Task: estimate the r2SCAN result for Nb11ReAl4 in Immm (close pair).
Answer: closest separation of the Re atom pair 2.570 angstrom

Q: What does r2SCAN give for Ta9Re2Si16 in P1 (close pair)?
A: The closest separation of the Re atom pair is 2.436 angstrom.